Calculated properties

At the r2SCAN level, Ca3Ge8La (#115) (+1% biaxial strain in the (100) plane) shows a cell parameter along the c axis of 13.99 Å, a mass density of 4.901 g/cm^3, a mean NN distance of 2.670 Å, a min. Ca–1NN distance of 3.149 Å, a maximum first-shell bond length around calcium of 3.433 Å and a strain perpendicular to the (100) plane of -1.867 %.